| Formula | Case | Theory | Remark | Log10 of the rate constant of crossing the barrier in s⁻¹ (from the adsorbed state, 25 °C) | Log10 of the rate constant of crossing the barrier in s⁻¹ (from the adsorbed state, 250 °C) | Log10 of the rate constant of crossing the barrier in s⁻¹ (from the adsorbed state, 600 °C) |
|---|---|---|---|---|---|---|
| amorphous SiO₂ surface bearing 4.1 OH per square nanometre | etch step (*O)SiF3 + HF(g) + HF(g) → *OH + HF(g) + SiF4(g) (HF breaking the last Si-O back bond, with a second HF as the proton's relay; once the site has reacted with 2 HF), at a site where one Si atom starts bonded to F at 1.56, F at 1.57, F at 1.57, O at 1.60 Å, 1.45 nm² cell | transition-state theory on ωB97M-V//r²SCAN+rVV10 | r2SCAN+rVV10 missed its lab check on barriers; a higher saddle may lie on the way; one patch of a glass that a learned potential made; one site of one small amorphous model; the products lie above the transition state; the surface is metastable, as it has a lower form | -4.9 | 1.9 | 5.4 |